Fm-3m Ni(100) on C2/c SrSiO3(100) was studied in r2SCAN+rVV10 with HSE06 band edges (remark: this method failed a lab check: a barrier's change between two metals on one substrate), where its electron Schottky barrier equals 2.19 eV and its hole Schottky barrier equals 4.26 eV.

TiTc(100) on a Nb(100) substrate was studied in r2SCAN+rVV10, where its interfacial work of separation equals 5.28 J/m2, its closest atomic contact across the interface equals 2.31 angstrom and its Φ(TiTc) − Φ(Nb) equals 0.56 eV.